First-principles data

Q: What does r²SCAN give for an O atom (bonded to 3 In; 3.91 Å from the defect) at interstitial H (charge -1; as a hydroxyl; nearest metals In at 2.6 Å, In at 2.7 Å, In at 2.8 Å, In at 3.5 Å and In at 3.6 Å) in a-In2O3 (remark: not checked against measurements; a learned potential made the glass; the structure isn't a minimum in HSE06; it may ionize in a larger cell; metals trap two of the electrons, and in HSE06 such forms are almost never as stable as charge +1; includes a lasting rearrangement of the glass; without the cell's charged background, about 0.2 eV higher per unit of positive charge; with the core hole its sign may differ)?
A: The initial-state oxygen 1s core-electron binding energy minus its mean value in the film without defects is -0.13 eV and the O 1s binding energy shift in the initial-state approximation, relative to the same atom without the defect is 0.12 eV.

Q: What does r²SCAN give for an O atom (bonded to 4 In; 3.81 Å from the defect) at an O vacancy (charge +2; the missing O was bonded to 2 In and 1 Ga; nearest metals Ga at 2.6 Å, In at 2.6 Å, In at 2.8 Å, In at 3.2 Å and In at 3.4 Å) in amorphous indium gallium oxide with an atomic In:Ga ratio of 2:1 (remark: not checked against measurements; a learned potential made the glass; includes a lasting rearrangement of the glass; without the cell's charged background, about 0.2 eV higher per unit of positive charge; with the core hole its sign may differ)?
A: The initial-state oxygen 1s core-electron binding energy minus its mean value in the film without defects is -0.14 eV and the O 1s binding energy shift in the initial-state approximation, relative to the same atom without the defect is -0.19 eV.

Task: estimate the r²SCAN result for an O atom (bonded to 2 Ga and 1 Zn; 3.18 Å from the defect) at an O vacancy (charge +2; the missing O was bonded to 3 Ga; nearest metals Ga at 1.8 Å, Ga at 1.8 Å, Ga at 2.3 Å, Zn at 3.3 Å and Zn at 3.4 Å) in amorphous gallium zinc oxide with an atomic Ga:Zn ratio of 1:1 (remark: not checked against measurements; a learned potential made the glass; includes a lasting rearrangement of the glass; without the cell's charged background, about 0.2 eV higher per unit of positive charge; with the core hole its sign may differ).
Answer: initial-state oxygen 1s core-electron binding energy minus its mean value in the film without defects 0.41 eV and O 1s binding energy shift in the initial-state approximation, relative to the same atom without the defect -0.03 eV

Q: What does r²SCAN give for an O atom (bonded to 1 Ga and 3 Zn; 3.53 Å from the defect) at an O vacancy with one H 2.3 Å away (charge -1; as H on metal; the missing O was bonded to 1 Ga and 3 Zn; the metals nearest to the vacant site are Zn at 1.3 Å, Ga at 1.5 Å, Zn at 2.0 Å, Zn at 2.4 Å and Zn at 3.5 Å) in amorphous gallium zinc oxide with an atomic Ga:Zn ratio of 1:5 (remark: not checked against measurements; a learned potential made the glass; metals trap two of the electrons, and in HSE06 such forms are almost never as stable as charge +1; without the cell's charged background, about 0.2 eV higher per unit of positive charge; with the core hole its sign may differ)?
A: The initial-state oxygen 1s core-electron binding energy minus its mean value in the film without defects is 0.45 eV and the O 1s binding energy shift in the initial-state approximation, relative to the same atom without the defect is -0.04 eV.

Q: What does r²SCAN give for an O atom (bonded to 2 In and 1 Zn; to 3 In and 1 Zn without the defect; 1.55 Å from the defect) at interstitial H (charge -1; as a hydroxyl; nearest metals Zn at 2.5 Å, In at 2.6 Å, In at 2.6 Å, Ga at 2.6 Å and In at 2.9 Å) in amorphous In-Ga-Zn oxide (In:Ga:Zn = 3:1:1) (remark: not checked against measurements; a learned potential made the glass; metals trap two of the electrons, and in HSE06 such forms are almost never as stable as charge +1; includes a lasting rearrangement of the glass; without the cell's charged background, about 0.2 eV higher per unit of positive charge; with the core hole its sign may differ)?
A: The initial-state oxygen 1s core-electron binding energy minus its mean value in the film without defects is 0.12 eV and the O 1s binding energy shift in the initial-state approximation, relative to the same atom without the defect is 0.23 eV.

Task: estimate the r²SCAN result for an O atom (bonded to 3 In and 1 Zn; 3.55 Å from the defect) at an O vacancy (charge +2; the missing O was bonded to 2 In and 1 Ga; nearest metals In at 2.0 Å, Ga at 2.1 Å, In at 2.7 Å, Zn at 3.1 Å and Ga at 3.1 Å) in amorphous In-Ga-Zn-O (In:Ga:Zn = 4:1:1) (remark: not checked against measurements; a learned potential made the glass; without the cell's charged background, about 0.2 eV higher per unit of positive charge; with the core hole its sign may differ).
Answer: initial-state oxygen 1s core-electron binding energy minus its mean value in the film without defects 0.88 eV and O 1s binding energy shift in the initial-state approximation, relative to the same atom without the defect -0.06 eV

Task: estimate the r²SCAN result for an O atom (bonded to 3 In and 1 Zn; 3.91 Å from the defect) at interstitial H (charge +1; as a hydroxyl; nearest metals In at 2.4 Å, In at 2.4 Å, Ga at 2.4 Å, Zn at 2.6 Å and Zn at 3.2 Å) in amorphous In-Ga-Zn oxide (In:Ga:Zn = 3:1:2) (remark: not checked against measurements; a learned potential made the glass; without the cell's charged background, about 0.2 eV higher per unit of positive charge; with the core hole its sign may differ).
Answer: initial-state oxygen 1s core-electron binding energy minus its mean value in the film without defects 0.28 eV and O 1s binding energy shift in the initial-state approximation, relative to the same atom without the defect 0.12 eV

Task: estimate the r²SCAN result for an O atom (bonded to 3 In and 1 Zn; 2.89 Å from the defect) at an O vacancy with one H 3.1 Å away (charge -1; as H on metal; the missing O was bonded to 3 In; the metals nearest to the vacant site are In at 1.5 Å, In at 2.1 Å, In at 2.4 Å, Zn at 2.4 Å and In at 3.6 Å) in amorphous indium zinc oxide with an atomic In:Zn ratio of 2:1 (remark: not checked against measurements; a learned potential made the glass; it may ionize in a larger cell; metals trap two of the electrons, and in HSE06 such forms are almost never as stable as charge +1; includes a lasting rearrangement of the glass; without the cell's charged background, about 0.2 eV higher per unit of positive charge; with the core hole its sign may differ).
Answer: initial-state oxygen 1s core-electron binding energy minus its mean value in the film without defects 0.62 eV and O 1s binding energy shift in the initial-state approximation, relative to the same atom without the defect 0.39 eV